First-principles data

Ga2Ir2MgNiZr3 (Amm2) by PBEsol -> V/N 16.8 Å³/atom
Cu2Ge (Fm-3m) by SevenNet-l3i5 (machine-learned potential) -> V/N 15.4 Å³/atom